First-principles data

MACE-MPA-0 (machine-learned potential) run on TiGeO4 (Immm) (remark: doubtful: the cell and its end members may not have kept one structure) finished: E_mix (ref. TiO2 and GeO2, both I4/mmm) = 36.10 meV/atom